Task: estimate the PET-OMAD-S (machine-learned potential) result for monoclinic Ga2AlSb2As (Cm).
Answer: shear modulus (Hill average) 29.89 GPa, Young's modulus (Hill average) 75.69 GPa, highest zone-centre vibration of the computed cell 327.9 cm⁻¹ and energy of mixing from Ga2AlSb3 and Ga2AlAs3 in the Cm structure 12.43 meV/atom

Q: What does DFT (PBEsol) give for tetragonal SmMn2Si2 (I4/mmm) (remark: doubtful)?
A: The density of states within about 0.4 eV of the Fermi level is 1.763 states/eV per atom and the spin polarisation near the Fermi level is 58.26 %.